DFT results

zinc-blende gallium arsenide, beryllium at the gallium position neighboring antisite arsenic on the gallium sublattice (BeGa–AsGa), charge 0, spin 1/2, about Cs symmetry, nucleus: Ga with 4 As at 2.45 to 2.46 Å, 14.16 Å from the atom with the most spin
functional: r2SCAN on HSE06 geometries
remark: the isotropic part lacks core polarization; in a test radical the isotropic part was over 25% off the all-electron value
Fermi contact term for ⁶⁹Ga: 34.8 MHz
Ga-69 dipolar hyperfine constant A_dip (A∥ = A_iso + 2A_dip): -0.49 MHz

hexagonal gallium nitride, zinc at the gallium position neighboring iron at the gallium position (ZnGa–FeGa), charge -1, spin 5/2, about Cs symmetry, nucleus: Ga with 4 N at 1.91 to 1.96 Å, 3.19 Å from the atom with the most spin, mean of 2 alike
functional: DD-PBE0 on HSE06 geometries
remark: the isotropic part lacks core polarization
Fermi contact term for ⁶⁹Ga: 6.57 MHz
Ga-69 dipolar hyperfine constant A_dip (A∥ = A_iso + 2A_dip): 0.91 MHz

β-gallium oxide, lithium at the gallium position neighboring chlorine at the oxygen position (LiGa–ClO), charge +1, spin 1, on the Ga site with 4 O at a mean 1.84 Å and the O site with 3 Ga at a mean 1.91 Å, about Cs symmetry, nucleus: Ga with 4 O at 1.81 to 1.86 Å, 3.26 Å from the atom with the most spin
functional: HSE06
remark: the isotropic part lacks core polarization
Fermi contact term for ⁶⁹Ga: -22.4 MHz
Ga-69 dipolar hyperfine constant A_dip (A∥ = A_iso + 2A_dip): 0.42 MHz

zinc-blende GaP in F-43m, vacancy of Ga next to interstitial H, charge -1, spin 1/2, about Cs symmetry, nucleus: Ga with 4 P at 2.34 to 2.39 Å, 5.83 Å from the atom with the most spin, mean of 2 alike
functional: r2SCAN on HSE06 geometries
remark: the isotropic part lacks core polarization; in a test radical the isotropic part was over 25% off the all-electron value
Fermi contact term for ⁶⁹Ga: 31.6 MHz
Ga-69 dipolar hyperfine constant A_dip (A∥ = A_iso + 2A_dip): 4.79 MHz